Simulation summary

When In5P4As (R3m) is calculated with GGA-PBE (remark: doubtful: the gap is so narrow that the bands may be crossed or inverted), the theoretical minimum direct band gap is 0.105 eV.
We ran PBE0 on PbFe2TiO6 (R3) and found that its theoretical minimum direct band gap is 3.291 eV and its maximum local spin moment is 4.130 μB.
When monoclinic Sn₂GeSi₃N₈ (Pm) (-1% (010) biaxial strain) is calculated with PBE0@PBE, the theoretical minimum direct band gap is 4.021 eV.
We ran PBE0@PBE on orthorhombic Ge₃SO₆ (Cmcm) (under 2 GPa pressure) and found that its theoretical minimum direct band gap is 4.713 eV.
We ran PBE0@PBE on monoclinic TaNbO₅ (Cm) (under +2.25% shear between [100] and [010]) and found that its theoretical minimum direct band gap is 5.546 eV.
We ran HSE06@PBE on a two-dimensional (2D) nanosheet of BiSb₅Te₉ (+2% in-plane uniaxial strain perpendicular to the shortest lattice vector) and found that its theoretical minimum direct band gap is 1.224 eV.
When monoclinic Ta₃NbO₁₀ (Pm) (+1.5% uniaxial strain parallel to [001]) is calculated with HSE06@PBE, the theoretical minimum direct band gap is 4.397 eV.
When MgZnSn2O6 (Pm) (+1.5% uniaxial strain along [010]) is calculated with GGA-PBE, the theoretical minimum direct band gap is 0.488 eV.
When orthorhombic AlB₃N₃P (Imm2) (under 4.5 GPa pressure) is calculated with HSE06@PBE, the theoretical minimum direct band gap is 2.887 eV.
We ran r²SCAN on hexagonal Y₂InGaO₆ (P6̄m2) and found that its theoretical minimum direct band gap is 3.192 eV.
Experimentally, unstrained GaN (cubic, F-43m) has a band gap of 3.3 eV. We ran GW (G0W0 from LDA) on cubic gallium(III) nitride (+2.25% uniaxial strain parallel to [111]) and found that its theoretical minimum direct band gap is 2.558 eV.
When WMoO6 (P4/mmm) is calculated with HSE, the theoretical minimum direct band gap is 1.175 eV.
As measured, InP (F-43m) has a band gap of 1.35 eV (sphalerite, at Γ). We ran PBE0 on ZB indium(III) phosphide and found that its theoretical minimum direct band gap is 1.988 eV.
We ran HSE06@PBE on tetragonal Au₈O₃S (P4̄2m) ((001) biaxial strain, ε∥ = +1.6%, ε⊥ = 0) and found that its theoretical minimum direct band gap is 1.372 eV.
When cubic Cs₂NaAlCl₆ (Fm3̄m) ((001) biaxial strain, ε∥ = -3%, ε⊥ = 0) is calculated with PBE0@PBE, the theoretical minimum direct band gap is 6.480 eV.
We ran GGA-PBE on monoclinic HfGe₃O₈ (C2/m) and found that its theoretical minimum direct band gap is 1.929 eV.
Experimentally, unstrained MgSiP2 (chalcopyrite, I-42d) has a band gap of 2.03 eV (298 K, pseudodirect, E perpendicular to c, photoconductivity). We ran GGA-PBEsol on MgSiP2 (I-42d) (on the lattice of MgSiAs2) and found that its theoretical minimum direct band gap is 1.455 eV.
We ran GW (G0W0 from PBE) on orthorhombic indium oxide bromide (Pmmn) (+3% uniaxial strain parallel to [010]) and found that its theoretical minimum direct band gap is 3.589 eV.
In the lab, unstrained TiO2 (rutile, P42/mnm) shows a smallest direct gap of 3.2 eV. We ran HSE on rutile (titania) (+2% uniaxial strain parallel to [001]) and found that its theoretical minimum direct band gap is 3.356 eV.
We ran HSE on HfSSe (P3m1) and found that its theoretical minimum direct band gap is 2.383 eV.
When rhombohedral LiBiPb₂O₆ (R3) (-0.5% (0001) biaxial strain) is calculated with AM05, the theoretical minimum direct band gap is 1.177 eV.
When cubic germanium monotelluride (Fm3̄m) is calculated with HSEsol, the theoretical minimum direct band gap is 0.367 eV.
We ran r²SCAN on MgCd2Zn3O6 (Cm) (at 10 GPa) and found that its theoretical minimum direct band gap is 1.002 eV.
We ran HSE on monoclinic Zr₂TiGeO₈ (Cm) and found that its theoretical minimum direct band gap is 5.218 eV.